rev-vdW-DF2 run on reaction dmbd* → CH3C(CH)C(CH2)CH3* + H* on Ru(10-15), dmbd: 2,3-dimethylbutadiene (remark: this method missed its lab check) finished: transition-state energy relative to the adsorbed reactant = 0.86 eV, transition-state level on the energy profile, with the gas-phase reactant as zero = -2.31 eV